At the PBEsol + Kubo-Greenwood level, amorphous Ru<sub>36</sub>Si<sub>54</sub>O<sub>10</sub> (a-Ru<sub>36</sub>Si<sub>54</sub>O<sub>10</sub>) (quenched from the melt, no thermal motion) (remark: the same calculation in r2SCAN missed its lab check on glasses; the true value may be far higher, owing to localization; glasses richer in Si come out far too low; its elements have begun to separate, so it may depend on the cell's size; a learned potential made the glass) shows a ρ<sub>res</sub> of 574 μΩ-cm. According to DFT-r2SCAN, interstitial H in amorphous In-Sn-Zn oxide (In:Sn:Zn = 1:1:1) (charge -1, as a hydroxyl whose O is bonded to In at 2.06 Å, Zn at 2.21 Å, In at 2.26 Å, with the next O 1.88 Å from H) (remark: a learned potential made the glass; this method's wavenumbers just missed their lab check) has a harmonic O–H bond-stretching wavenumber of 3551 1/cm, an O–H bond distance of 0.972 Å and a H Bader charge of 0.59 e. According to HSE06 ΔSCF, an O atom (bonded to 2 Si at 1.60 to 1.61 Å with an angle of 134°; 6.0 Å into the amorphous SiO2 from the interface) in a stack of amorphous SiO2 on β-Ga2O3(001) (remark: atoms' shifts narrowly missed their lab check; one small model of the interface; includes this model's interface dipole) has a shift in the oxygen 1s binding energy from its average in the interior of the beta-Ga<sub>2</sub>O<sub>3</sub> of 0.71 eV. According to transition-state theory on RPBE//r2SCAN+rVV10, the etch step CH3F(g) → CH3 (on 1 Ru) + F (on 1 Ru) (CH3F breaking its C-F bond) on RuO<sub>2</sub>(110) at zero adsorbate coverage (simulation cell with a 1.18 nm² cross-section parallel to the surface) (remark: not checked against measurements; its electronic state is in doubt; r2SCAN+rVV10's magnetism here may be an artefact) has a base-10 logarithm of the forward rate per unoccupied site in s⁻¹, from the gas at 1 Torr, 250 °C of -9.6 and a base-10 logarithm of the forward rate per unoccupied site in s⁻¹, from the gas at 1 Torr, 600 °C of -4.4.